Calculated properties

ScYAl2O6 (I-42m); DFT-PBEsol; average electron effective mass: 1.04 m0